[r²SCAN] Ba3Ta6Si4O26 [P-62m]: average phonon frequency of the Ba atoms = 93 cm^-1, average phonon frequency of the Ta atoms = 182 cm^-1, average phonon frequency of the Si atoms = 609 cm^-1, average phonon frequency of the O atoms = 464 cm^-1